Simulation summary

* Ti(N(CH3)2)2 adsorbed on Al-terminated γ-TiAl(110): rev-vdW-DF2 shortest bond from adsorbate Ti to surface Ti 2.60 Å, smallest bond length between Ti of the adsorbate and Al of the surface 2.77 Å, smallest bond length between N of the adsorbate and Al of the surface 2.02 Å, d(Ti–N) in the adsorbate 2.08 Å, d(C–N) in the adsorbate 1.47 Å, length of the longest Ti-C bond within the adsorbed species 2.61 Å
* TiI₃ on Al-terminated Al₃Ti(110): rev-vdW-DF2 shortest bond from adsorbate Ti to surface Ti 2.64 Å, smallest bond length between Ti of the adsorbate and Al of the surface 2.88 Å, smallest bond length between I of the adsorbate and Al of the surface 2.90 Å, length of the longest Ti-I bond within the adsorbed species 2.81 Å